First-principles data

InAl2P2Sb (P3m1) by OFR2 -> volume per atom 24.5 Å³ per atom